Calculated properties

Q: What does LAK on r2SCAN geometries give for an O atom (bonded to 1 In, 2 Ga and 1 Zn at 1.97 to 2.20 Å) in InGaZnO4 (amorphous) (quenched, defect-free, sample ID 3) (remark: such values missed their lab check; a learned potential made the glass)?
A: The ¹⁷O quadrupolar coupling constant C_Q is 1.80 MHz.